gaseous AlFI, name: fluoroiodoaluminium by G0W0@ωB97X-D3(BJ)//ωB97X-D3(BJ) (remark: not checked against measurements) -> EB of occupied level 7 (numbered from the HOMO, degenerate levels grouped) 21.4 eV, EB of occupied level 8 (numbered from the HOMO, degenerate levels grouped) 36.2 eV
gaseous SeOF2, name: difluorooxoselenium by G0W0@ωB97X-D3(BJ)//ωB97X-D3(BJ) -> EB of occupied level 7 (numbered from the HOMO, degenerate levels grouped) 17.9 eV, EB of occupied level 8 (numbered from the HOMO, degenerate levels grouped) 18.7 eV
gaseous Ru(allyl)Cl(CO)2, name: (allyl)dicarbonylchlororuthenium by G0W0@ωB97X-D3(BJ)//ωB97X-D3(BJ) (remark: not checked against measurements) -> EB of occupied level 7 (numbered from the HOMO, degenerate levels grouped) 12.2 eV, EB of occupied level 8 (numbered from the HOMO, degenerate levels grouped) 14.1 eV, EB of occupied level 9 (numbered from the HOMO, degenerate levels grouped) 15.5 eV, EB of occupied level 10 (numbered from the HOMO, degenerate levels grouped) 16.0 eV, EB of occupied level 11 (numbered from the HOMO, degenerate levels grouped) 16.4 eV, EB of occupied level 12 (numbered from the HOMO, degenerate levels grouped) 17.1 eV
gaseous GeMe(NH2)2, name: diamido(methyl)germanium by G0W0@ωB97X-D3(BJ)//ωB97X-D3(BJ) (remark: not checked against measurements) -> EB of occupied level 7 (numbered from the HOMO, degenerate levels grouped) 11.8 eV, EB of occupied level 8 (numbered from the HOMO, degenerate levels grouped) 13.0 eV, EB of occupied level 9 (numbered from the HOMO, degenerate levels grouped) 14.3 eV, EB of occupied level 10 (numbered from the HOMO, degenerate levels grouped) 16.1 eV, EB of occupied level 11 (numbered from the HOMO, degenerate levels grouped) 16.4 eV, EB of occupied level 12 (numbered from the HOMO, degenerate levels grouped) 16.9 eV
gaseous CuF(OH), name: fluoro(hydroxo)copper by G0W0@ωB97X-D3(BJ)//ωB97X-D3(BJ) (remark: not checked against measurements) -> EB of occupied level 7 (numbered from the HOMO, degenerate levels grouped) 13.6 eV, EB of occupied level 8 (numbered from the HOMO, degenerate levels grouped) 13.6 eV, EB of occupied level 9 (numbered from the HOMO, degenerate levels grouped) 13.7 eV, EB of occupied level 10 (numbered from the HOMO, degenerate levels grouped) 14.0 eV, EB of occupied level 11 (numbered from the HOMO, degenerate levels grouped) 14.6 eV, EB of occupied level 12 (numbered from the HOMO, degenerate levels grouped) 14.6 eV
gaseous MoOCl2, name: dichlorooxomolybdenum by G0W0@ωB97X-D3(BJ)//ωB97X-D3(BJ) (remark: not checked against measurements) -> EB of occupied level 7 (numbered from the HOMO, degenerate levels grouped) 13.2 eV, EB of occupied level 8 (numbered from the HOMO, degenerate levels grouped) 13.8 eV, EB of occupied level 9 (numbered from the HOMO, degenerate levels grouped) 14.1 eV, EB of occupied level 10 (numbered from the HOMO, degenerate levels grouped) 14.6 eV, EB of occupied level 11 (numbered from the HOMO, degenerate levels grouped) 14.9 eV, EB of occupied level 12 (numbered from the HOMO, degenerate levels grouped) 15.0 eV
gaseous LuMe, name: methyllutetium by G0W0@ωB97X-D3(BJ)//ωB97X-D3(BJ) (remark: not checked against measurements) -> EB of occupied level 7 (numbered from the HOMO, degenerate levels grouped) 36.5 eV
gaseous Si(OH)2, name: dihydroxosilicon by G0W0@ωB97X-D3(BJ)//ωB97X-D3(BJ) -> EB of occupied level 7 (numbered from the HOMO, degenerate levels grouped) 19.2 eV
gaseous AuMe2, name: dimethylgold by G0W0@ωB97X-D3(BJ)//ωB97X-D3(BJ) (remark: not checked against measurements) -> EB of occupied level 7 (numbered from the HOMO, degenerate levels grouped) 12.2 eV, EB of occupied level 8 (numbered from the HOMO, degenerate levels grouped) 13.2 eV, EB of occupied level 9 (numbered from the HOMO, degenerate levels grouped) 14.3 eV, EB of occupied level 10 (numbered from the HOMO, degenerate levels grouped) 14.6 eV, EB of occupied level 11 (numbered from the HOMO, degenerate levels grouped) 21.9 eV, EB of occupied level 12 (numbered from the HOMO, degenerate levels grouped) 22.4 eV
gaseous LaBr2, name: lanthanum dibromide by G0W0@ωB97X-D3(BJ)//ωB97X-D3(BJ) (remark: not checked against measurements) -> EB of occupied level 7 (numbered from the HOMO, degenerate levels grouped) 22.9 eV, EB of occupied level 8 (numbered from the HOMO, degenerate levels grouped) 26.4 eV, EB of occupied level 9 (numbered from the HOMO, degenerate levels grouped) 26.8 eV, EB of occupied level 10 (numbered from the HOMO, degenerate levels grouped) 26.9 eV
gaseous RuMeCl3, name: trichloro(methyl)ruthenium by G0W0@ωB97X-D3(BJ)//ωB97X-D3(BJ) (remark: not checked against measurements; a ground state's spin is unsure) -> EB of occupied level 7 (numbered from the HOMO, degenerate levels grouped) 13.9 eV, EB of occupied level 8 (numbered from the HOMO, degenerate levels grouped) 15.5 eV, EB of occupied level 9 (numbered from the HOMO, degenerate levels grouped) 23.1 eV, EB of occupied level 10 (numbered from the HOMO, degenerate levels grouped) 25.0 eV
gaseous SiOF(OH), name: fluoro(hydroxo)oxosilicon by G0W0@ωB97X-D3(BJ)//ωB97X-D3(BJ) -> EB of occupied level 7 (numbered from the HOMO, degenerate levels grouped) 17.5 eV, EB of occupied level 8 (numbered from the HOMO, degenerate levels grouped) 18.9 eV